First-principles data

| Crystal | System | Functional | Result |
|---|---|---|---|
| gaseous SiS | name: silicon monosulfide | ωB97M-V//ωB97X-D3(BJ) | S 3p character of the vertically ionized orbital 41 %; Si 3p character of the vertically ionized orbital 28 %; Si 3s character of the vertically ionized orbital 25 %; ionized-orbital character not attributable to occupied free-atom shells (vertical ionization) 5 %; rms radius of the orbital vacated by ionization without geometry relaxation 1.8 Å |
| gaseous AlCl2(StBu) | name: (tert-butanethiolato)dichloroaluminium | ωB97M-V//ωB97X-D3(BJ) | S 3p character of the vertically ionized orbital 84 %; Al 3p character of the vertically ionized orbital 4 %; C 2p character of the vertically ionized orbital 4 %; rms radius of the orbital vacated by ionization without geometry relaxation 1.6 Å |
| gaseous SF2 | name: sulfur difluoride | ωB97M-V//ωB97X-D3(BJ) | S 3p character of the vertically ionized orbital 78 %; F 2p character of the vertically ionized orbital 21 %; rms radius of the orbital vacated by ionization without geometry relaxation 1.3 Å |
| gaseous La(SH)3 | name: tris(sulfanyl)lanthanum | ωB97M-V//ωB97X-D3(BJ) | S 3p character of the vertically ionized orbital 98 %; rms radius of the orbital vacated by ionization without geometry relaxation 2.9 Å |